According to r²SCAN, the 12 non-hydroxyl O atoms (those within 4 Å of the defect) at interstitial H (charge +1; as a hydroxyl; nearest metals In at 2.8 Å, Zn at 2.9 Å, In at 3.0 Å, Zn at 3.0 Å and In at 3.1 Å) in a-InGaZnO4 (low density, 5.24 g/cc) (remark: not checked against measurements; a learned potential made the glass; includes a lasting rearrangement of the glass; without the cell's charged background, about 0.2 eV higher per unit of positive charge) has an average O 1s XPS binding-energy shift (initial-state approximation, referenced to the same atoms without the defect) of 0.00 eV.